DFT results

transition-state theory on optB88-vdW//r2SCAN+rVV10 (no better than guessing on published processes) gives the initial uptake of MoCl5 after the inhibitor aniline (100 Pa; a full layer wherever it stays) on bare WC(0001), ending in W versus amorphous SiO2 with 4.1 OH per nm² (partial pressure of the precursor: 10 Pa) (remark: r2SCAN+rVV10 missed its lab check on sticking probabilities; first steps on ideal surfaces, not a film's selectivity; one patch of a glass that a learned potential made; the slab has a lower form; this approach missed its lab check on selectivity; uptake on SiO2 may be too low; uptake on WC(0001) is rough) a log10 of the uptake rate on WC(0001) over that on SiO2 (250 °C) of 0.0, a log10 of the uptake rate on WC(0001) over that on SiO2 (400 °C) of 0.4 and a log10 of the uptake rate on WC(0001) over that on SiO2 (550 °C) of 1.